Calculated properties

Task: estimate the r2SCAN meta-GGA result for Al4SiC2 (space group Pm).
Answer: E_f -0.08 eV atom⁻¹

Task: estimate the r2SCAN meta-GGA result for PtAlNbO6 (space group P1).
Answer: density 7.31 g cm⁻³, E_compound − E_competing phases 49 meV atom⁻¹ and E_coh per atom 5.86 eV atom⁻¹